We ran GGA-PBEsol on WNbB (100) (space group Cmcm, no. 63) (film thickness 4.9 Å) and found that its γ_surf is 4.24 J/m^2. We ran HSE on a selenium dopant on an oxygen site in BiZn2SbO6 (space group R-3, no. 148) (1 out of 18) and found that its calculated largest gap near E_F is 3.668 eV and its calculated electronic gap between occupied and empty levels is 3.668 eV. When ordered ScP0.5As0.5 (11-20) (space group P6_3/mmc, no. 194) (film thickness 5.6 Å) is calculated with HSE (remark: doubtful: this k-mesh is coarse for a metal), the valence band maximum below the vacuum level is 4.56 eV. We ran LDA on a cadmium dopant on an indium site in β-indium(II) selenide (space group P6_3/mmc, no. 194) (1 out of 16) (remark: doubtful) and found that its total spin magnetic moment of the cell is 0.001 Bohr magnetons and its maximum spin magnetic moment on a single atom is 0.000 Bohr magnetons. When an iodine dopant on a polonium site in CdBa2PoO6 (space group Fm-3m, no. 225) (1 out of 4) is calculated with r²SCAN (remark: doubtful), the ΔE_sub is 0.45 eV. We ran GFN1-xTB (tight binding) on Ge3C2 (space group Imm2, no. 44) and found that its DOS within ~0.4 eV of E_F is 0.017 states/eV per atom. When the (110) surface of ZrPd2In (space group P4/mmm) (4.8 Å film) is calculated with LDA (VWN), the DOS within ~0.2 eV of E_F is 0.891 states/eV per atom. When an arsenic dopant on a nitrogen site (site 5 of 5) in AlGa7N5P3 (space group P3m1, no. 156) (1 out of 15) is calculated with HSE, the DOS within ~0.4 eV of E_F is 0.023 states/eV per atom. We ran LDA on ordered Rb2MgI0.5Cl0.5Br3 (space group C2/m, no. 12) and found that its electron effective mass m* is 0.33 m_e. When the (100) surface of NaZnAsO4 (space group I-4) (7.7 Å film) is calculated with LDA, the E_vac − E_CBM is 4.44 eV. When a tin dopant on a gallium site in GaCuNiPd (space group I-4m2, no. 119) (1 out of 8) is calculated with r²SCAN+SOC, the DOS within ~0.4 eV of E_F is 0.335 states/eV per atom. We ran r²SCAN on a platinum dopant on a rhodium site (14-fold site) in BiRh4Mg5 (space group P4/mmm, no. 123) (1 out of 16) and found that its ΔE_sub is -1.03 eV. We ran r²SCAN-L on a neutral silver vacancy defect in Ga6AgLa (space group P4/mmm, no. 123) (cell size N_atoms = 32) and found that its DOS within ~0.4 eV of E_F is 0.298 states/eV per atom. We ran r²SCAN on Y4SiSe3 (100) (space group I4/mmm, no. 139) (film thickness 14.3 Å) and found that its γ_surf is 0.67 J/m^2. When Au substituting for Pt in Ca3Pt6PdB2 (space group C2/m) (1 in 18) is calculated with HISS, the DOS within ~0.4 eV of E_F is 0.170 states/eV per atom. When an antimony dopant on a silicon site in Cd4SiSe6 (space group Cc, no. 9) (1 out of 4) is calculated with OFR2 (remark: doubtful: it includes the strain energy of another functional's geometry), the ΔE_sub is 1.93 eV. When a neutral Cu vacancy in Cu3Al (space group P63/mmc) (24-atom cell, Al-rich) is calculated with GGA-PBEsol, the formation enthalpy is 0.87 eV. When P substituting for O (3-fold site) in M-type LuTaO4 (space group C2/c) (1 in 16) is calculated with HSE, the lattice constant a is 7.106 Å, the unit cell dimension b is 11.15 Å, the unit cell dimension c is 5.137 Å, the average distance from the dopant site to its nearest neighbor is 2.426 Å and the lattice volume change on a per-atom basis is 5.495 %. We ran HSE on Nb2ScB4 (010) (space group Immm, no. 71) (film thickness 8.4 Å) (remark: doubtful: it includes the strain energy of another functional's geometry) and found that its γ_surf is 4.08 J/m^2. When a film with its surfaces parallel to the (100) planes of RhIr2Fe (~8 Å thick ({110} of the parent tetragonal lattice), outermost Fe replaced by Co) is calculated with PBEsol+DMFT, the max. long-lived d moment (PM state) is 1.841 Bohr magnetons and the highest instantaneous on-site magnetic moment of the d electrons is 2.422 Bohr magnetons. When a cadmium dopant on a nickel site in Ni2Ba3O6 (space group I4/mmm, no. 139) (1 out of 8) is calculated with HISS, the total spin magnetic moment of the cell is 10 Bohr magnetons and the maximum spin magnetic moment on a single atom is 2.038 Bohr magnetons. We ran MS0 on the (010) face of barium metavanadate (BaV2O6) (space group C2/m, no. 12) (film thickness 7.5 Å) and found that its E_vac − E_CBM is 3.59 eV. When GeGa2Te4 (space group I-4, no. 82) is calculated with PET-MAD-S 1.6 (machine-learned potential), the ΔE_f is -0.23 eV atom⁻¹. We ran r²SCAN on a tantalum dopant on a strontium site in Cu3MnSr2Ge4 (space group C222, no. 21) (1 out of 6) (remark: doubtful: the result may have an error that comes from the set-up or the analysis) and found that its average of the 16 shortest interatomic distances from the doping site is 3.222 Å. We ran TPSS on ordered Si0.5Ge0.5C2N4 (space group P-43m, no. 215) and found that its electron effective mass m* is 1.10 m_e. When InPd8 (space group I4/mmm, no. 139) is calculated with GGA-PBEsol, the mean atomic volume is 15.0 Å^3/atom. We ran HSE on Ni5CuHf2 (space group Pmm2, no. 25) and found that its calculated band-gap energy is 0.00 eV. When ZnAg2La6 (10-10) (space group P-3m1, no. 164) (film thickness 14.1 Å) is calculated with PET-MAD-S 1.6 (machine-learned potential), the γ_surf is 0.79 J/m^2. When Fr2Se (space group Fm-3m, no. 225) is calculated with GAM, the elastic stiffness coefficient c44 is 2.02 GPa, the Poisson's ratio (Hill) is 0.365, the aggregate compressional wave velocity V_P is 1.740 km/s, the transverse elastic wave velocity in the polycrystal is 0.802 km/s and the Debye temperature from elastic constants is 69.62 K. We ran GGA-PBEsol on TlBeCl3 (110) (space group C2/m, no. 12) (film thickness 6.8 Å) and found that its γ_surf is 0.11 J/m^2. We ran HSE on an indium dopant on a zinc site (next to 4 Ag and 8 Zn) in Zn5Ag4 (space group I4/mmm, no. 139) (1 out of 15) and found that its ΔE_sub is 0.31 eV. When ordered Cs1.5Rb0.5CdPb (space group Pm, no. 6) is calculated with HSE12s (remark: doubtful: it includes the strain energy of another functional's geometry), the Cs2CdPb–Rb2CdPb mixing energy (Cmcm endmembers as reference) is 0.030 meV atom⁻¹.